Simulation summary

Crystal & Space group & Method & Result \\
\hline
tetragonal MoCuAl & P4/nmm & DFT (PBEsol) & elastic constant C33 268.4 GPa; elastic constant C44 85.43 GPa; Drude plasma energy (mean over directions) 3.544 eV; Drude plasma energy (in the basal plane) 4.072 eV; Drude plasma energy (along c) 2.125 eV; resistivity times mean free path, ρλ (mean over directions) 17.57 10⁻¹⁶ Ω m² \\
tetragonal Ti₂WNbC₄ & P4mm & DFT (PBEsol) & elastic constant C33 680.0 GPa; elastic constant C44 177.3 GPa; Poisson's ratio (Hill average) 0.223; longitudinal speed of sound in a polycrystal 8.335 km/s; transverse speed of sound in a polycrystal 4.976 km/s; elastic Debye temperature 754.5 K \\
tetragonal RbCs₂TeH & P4/mmm & DFT (PBEsol) & elastic constant C33 29.06 GPa; elastic constant C44 9.46 GPa; Poisson's ratio (Hill average) 0.210; longitudinal speed of sound in a polycrystal 2.475 km/s; transverse speed of sound in a polycrystal 1.500 km/s; elastic Debye temperature 147.7 K \\
rhombohedral Y₂Rh₃Cu & R3̄m & DFT (PBEsol) & elastic constant C33 245.6 GPa; elastic constant C44 42.00 GPa; Drude plasma energy (mean over directions) 4.112 eV; Drude plasma energy (in the basal plane) 4.143 eV; Drude plasma energy (along c) 4.052 eV; resistivity times mean free path, ρλ (mean over directions) 11.53 10⁻¹⁶ Ω m² \\
tetragonal SrInAlTe₄ & P4/nbm & DFT (PBEsol) & elastic constant C33 62.12 GPa; elastic constant C44 13.71 GPa; Poisson's ratio (Hill average) 0.255; longitudinal speed of sound in a polycrystal 2.942 km/s; transverse speed of sound in a polycrystal 1.688 km/s; elastic Debye temperature 172.6 K \\
Hf2AlO & P63/mmc & DFT (PBEsol) & elastic constant C33 236.4 GPa; elastic constant C44 103.5 GPa; Poisson's ratio (Hill average) 0.265; longitudinal speed of sound in a polycrystal 5.045 km/s; transverse speed of sound in a polycrystal 2.852 km/s; elastic Debye temperature 381.6 K \\
trigonal Rb₂LiIrBr₆ & P3̄m1 & HSE06 hybrid DFT & elastic constant C33 22.69 GPa; elastic constant C44 1.31 GPa; Poisson's ratio (Hill average) 0.320; longitudinal speed of sound in a polycrystal 1.873 km/s; transverse speed of sound in a polycrystal 0.965 km/s; elastic Debye temperature 101.7 K \\
ScZrSnN & P-3m1 & DFT (PBEsol) & elastic constant C33 250.8 GPa; elastic constant C44 85.56 GPa; Poisson's ratio (Hill average) 0.246; longitudinal speed of sound in a polycrystal 6.052 km/s; transverse speed of sound in a polycrystal 3.513 km/s; elastic Debye temperature 454.2 K \\
Lu3Si2N3O4 & I-4m2 & DFT (PBEsol) & elastic constant C33 292.5 GPa; elastic constant C44 152.7 GPa; Poisson's ratio (Hill average) 0.274; longitudinal speed of sound in a polycrystal 6.500 km/s; transverse speed of sound in a polycrystal 3.629 km/s; elastic Debye temperature 557.3 K \\
rhombohedral Ta₂W₄Ti & R3̄m & DFT (PBEsol) & elastic constant C33 384.9 GPa; elastic constant C44 83.47 GPa; Poisson's ratio (Hill average) 0.350; longitudinal speed of sound in a polycrystal 4.661 km/s; transverse speed of sound in a polycrystal 2.239 km/s; elastic Debye temperature 296.5 K \\
hexagonal CaLa₃ & P6̄m2 & DFT (PBEsol) & elastic constant C33 54.34 GPa; elastic constant C44 9.18 GPa; Drude plasma energy (mean over directions) 3.025 eV; Drude plasma energy (in the basal plane) 3.508 eV; Drude plasma energy (along c) 1.685 eV; resistivity times mean free path, ρλ (mean over directions) 16.47 10⁻¹⁶ Ω m² \\
trigonal BaLaCu₂Sb₂ & P3̄m1 & DFT (PBEsol) & elastic constant C33 84.54 GPa; elastic constant C44 37.29 GPa; Drude plasma energy (mean over directions) 2.230 eV; Drude plasma energy (in the basal plane) 2.677 eV; resistivity times mean free path, ρλ (mean over directions) 30.23 10⁻¹⁶ Ω m²; resistivity times mean free path, ρλ (in the basal plane) 21.07 10⁻¹⁶ Ω m² \\